Al₃B₂As₅ (space group R3m, #160) was studied in MS0, where its calculated lowest direct bandgap equals 1.058 eV.